First-principles data

chalcopyrite AgAlS₂; r2SCAN meta-GGA; principal EFG component Vzz at the S site -4.42 ×10²¹ V/m²; ηQ(S) 0.87; absolute value of eQV_zz/h at the sulfur nucleus 7.42 MHz; max. NQR freq. (S) 4.15 MHz
Mg₂Pd₅Bi (Pbam); r2SCAN meta-GGA; volume per atom 16.5 Å³ per atom
LiTlPaS₃ (Cmcm); r2SCAN shifted to the HSE06 gap; theoretical energy difference ΔE (absorption onset minus band gap) 0.04 eV; direct absorption edge (α = 10 μm⁻¹) 4.70 eV; direct-transition absorption coefficient α(589 nm) 0.00 per μm; ideal solar cell efficiency for a 0.5 μm thick absorber with direct absorption only 13.5 %
O3-NaCrO₂ (R3̄m); r2SCAN+U shifted to the HSE06 gap; RI at 589 nm (polarization ⊥ c) 2.03; refractive index nc at 589 nm 1.87
Y₂ZrAlN (P4/mmm); r2SCAN meta-GGA; C_abs/V of a small sphere in water (400–700 nm) 14 μm²/μm³; C_abs/V of a small sphere in water (700–1350 nm) 3.7 μm²/μm³
NbVPt₂ (Cmmm); r2SCAN meta-GGA; average Bader volume of Nb 12.9 Å^3; average Bader volume of V 10.4 Å^3; average Bader volume of Pt 19.1 Å^3
Cu₅AgAu₄ (P4/mmm); r2SCAN meta-GGA; number of electrons in occupied 3d states per Cu atom 9.8; EF-referenced center of mass of the occupied Cu 3d partial DOS -2.54 eV; number of electrons in occupied 4d states per Ag atom 9.8; EF-referenced center of mass of the occupied Ag 4d partial DOS -5.14 eV; number of electrons in occupied 5d states per Au atom 9.7; EF-referenced center of mass of the occupied Au 5d partial DOS -4.89 eV
Sr₃YIr₈ (R3m); r2SCAN meta-GGA; G 58.1 GPa; E-modulus 157 GPa; Poisson coefficient 0.35; ρ 14 g/cm^3; bulk modulus (K) 171 GPa; elastic anisotropy index Aᵁ 0.06
Nd₂Cu₂O₅ (Pbam); r2SCAN meta-GGA; elastic stiffness C11 159 GPa; elastic stiffness C12 123 GPa; elastic stiffness C13 119 GPa; elastic stiffness C22 210 GPa; elastic stiffness C23 86.9 GPa; elastic stiffness C33 317 GPa
Ac₂TcO₅ (I4/m); r2SCAN meta-GGA; average Bader volume of Ac 21.5 Å^3; average Bader volume of Tc 12.7 Å^3; average Bader volume of O 14.8 Å^3
FeVTe₄ (Pmn2₁); HSE06 hybrid DFT; theoretical band-gap energy 0.00 eV
Y₄IrAl₃ (Pmm2); r2SCAN meta-GGA; volume per atom 24.0 Å³ per atom
RbKSiS₃ (C2/m); r2SCAN+rVV10; effective mass of electrons 0.91 m_e
PaBr₃ (P1̄); HSE06 hybrid DFT; theoretical band-gap energy 0.99 eV
CeBr₃Cl (C2/m); r2SCAN+rVV10; hole DOS effective mass 4.0 m_e; NV (300 K) 2e+20 cm^-3; VB1–VB2 splitting 0.02 eV
KHgCrF₆ (P3̄1c); r2SCAN+U; average net Bader charge per K atom 0.92 e; average net Bader charge per Hg atom 1.33 e; average net Bader charge per Cr atom 2.06 e; average net Bader charge per F atom -0.72 e